Calculated properties

LiZn2AlSe4 (I-42m) by DFT (r2SCAN) -> net magnetic moment μ 0.00 μB per atom
ScPdSn (P-62c) by DFT (r2SCAN) -> bulk modulus 114 GPa
Y2Ge5 (Immm), (112) surface by DFT (r2SCAN) -> surface energy 0.93 J/m²
Tm3B5O12 (Pmna), (101) surface by DFT (r2SCAN) -> surface energy 1.58 J/m²
Cs2K2Ni3F10 (I4/mmm) by hybrid DFT (HSE06) -> calculated direct band gap 6.20 eV
SrCa3Zr16C12N8(0001) slab (R-3m), different surface termination by DFT (r2SCAN) -> surface energy 2.78 J/m²
MgZnSnO4 (I-42d) by DFT (r2SCAN) -> calculated band gap 2.88 eV
Nb4WO13 (P1) by DFT (r2SCAN) -> ΔE_f -2.73 eV/atom
Tl2NbSe2 (R3m), scheme: MBD-FI, parts: layers by HSE06 without dispersion (on r2SCAN+rVV10's structures) -> HSE06 interlayer binding energy without van der Waals correction -0.7 meV/Å^2
Sr3(AsO4)2(0001) slab (R-3m) by DFT (r2SCAN) -> ionization potential (IP) 4.89 eV
La2WMoO6 (P21/c) by r2SCAN+U -> density 8.05 g/cc, energy above the convex hull of competing phases 87 meV atom⁻¹
PbSbTeSeI (P321) by r2SCAN+rVV10 -> average volume per atom 34.7 Å³/atom
La3AcSi4O13 (P-1), (010) surface by DFT (r2SCAN) -> surface energy 0.78 J/m²
NbS2Cl2 (C2/m) by hybrid DFT (HSE06) -> calculated direct band gap 2.43 eV, calculated fundamental gap including spin–orbit effects 2.42 eV [experimental value: band gap = 1.89 eV (single crystal, 298 K, indirect, optical absorption)]
CrPt4Ga2 (Pnma) by DFT (r2SCAN) -> bulk modulus 201 GPa
orthorhombic Cu4SnS4 by hybrid DFT (HSE06) -> calculated band gap 0.58 eV [experimental value: band gap = 0.92 eV]